Simulation summary

crystal & system & theory & remark & reactive adsorption energy relative to the gas-phase molecule (negative = exothermic) [eV] \\
\hline
hexafluoroacetylacetone (enol) adsorbed on amorphous InGaZnO4 with 6.9 OH per nm² & coverage 0.86 per nm², reacted: split into C5HO2F6 (on Ga) and H (on O), 1 O-H bond opened & HSE06-D3//r2SCAN+rVV10 & not checked against measurements; one small patch, and a learned potential made the glass; the surface is metastable, as it has a lower form; other products may be lower & -1.68 \\
3-hexyne adsorbed on Co(0001), with a full layer of H in fcc hollows & coverage 1.19 per nm², reacted: C6H12 (with H2 from the surface, unbound) & vdW-DF2 & not checked against measurements; other products may be lower & -1.84 \\